formula; space group; case; theory; remark; result
barium calcium telluride BaCa₃Te₄; P4/mmm; -; MVS; -; calculated smallest direct gap 2.179 eV
Fe-Co-Mn compound FeCo₄Mn; P6/mmm; -; DFT (PBEsol); doubtful; "lattice constant a 3.903 Å; lattice constant c 4.842 Å; density 9.006 g/cm³; mean distance to the nearest neighbour 2.309 Å; shortest distance from Mn to its first shell of neighbours 2.421 Å; longest distance from Mn to its first shell of neighbours 2.569 Å"
Ba₂CN₂Br₂; C2/m; -; r²SCAN+D4; without LO-TO splitting; highest zone-center phonon 2006 cm-1
lead zinc iodide Pb₂ZnI₆; P-31m; at the lattice parameters of Pb₂CdI₆; rev-vdW-DF2; -; lowest optical phonon at the zone centre (negative if imaginary) 15.14 cm⁻¹